Calculated properties

At the r2SCAN meta-GGA level, a Ga atom (bonded to 4 O; 3.30 Å from the defect) at an O vacancy holding two H (charge +2; as one H on metal and a hydroxyl; the missing O was bonded to 1 In, 1 Ga and 2 Zn; nearest metals Ga at 1.8 Å, In at 2.1 Å, Zn at 2.4 Å, Zn at 2.5 Å and In at 3.5 Å) in amorphous InGaZnO₄ quenched at 270 K/ps (remark: such values missed their lab check; a learned potential made the glass; the sign means little, as η is near 1) shows a ⁷¹Ga quadrupolar coupling constant C_Q of -6.6 MHz and an EFG asymmetry parameter η of 0.96.